DFT results

Within r2SCAN+rVV10, hydroxylated β-Ga2O3(010), with 5.8 terminal OH and 5.8 bridging OH per nm², after adsorbing 5.8 HCl per nm² (1.37 nm² cell) (remark: a rebuilt layer, which a real surface needn't reach) is found to have a q_H from Bader charge analysis, averaged over added H with 1 O in the first coordination shell of 0.64 e and a mean H-O bond length for added H bonded to 1 O of 0.995 Å.
Within r2SCAN+rVV10, a rearranged F-bearing amorphous Al2O3 surface at an adsorbed HF coverage of 0.9 nm⁻² (1.11 nm² slab cell) (remark: a rebuilt layer, which a real surface needn't reach; one patch of a glass that a learned potential made) is found to have a q_F from Bader charge analysis, averaged over added F with 1 Al in the first coordination shell of -0.88 e and a mean F-Al bond length for added F bonded to 1 Al of 1.646 Å.
Within r2SCAN+rVV10, initially clean amorphous HfO2 after adsorption of 0.8 HBr/nm² (1.20 nm² slab cell) (remark: one patch of a glass that a learned potential made) is found to have a q_H from Bader charge analysis, averaged over added H with 1 O in the first coordination shell of 0.61 e and a mean H-O bond length for added H bonded to 1 O of 0.962 Å.
Within r2SCAN+rVV10, initially bare Mo(100), after adsorbing 15.2 S per nm² (0.79 nm² cell) (remark: a rebuilt layer, which a real surface needn't reach; r2SCAN+rVV10's magnetism here may be an artefact) is found to have a ⟨Q_Bader⟩ for added S bound to 7 Mo, the highest of which is more than 0.6 Å above it of -1.16 e and a mean S–Mo bond distance for added S coordinated to 7 Mo and lying more than 0.6 Å below at least one of them of 2.429 Å.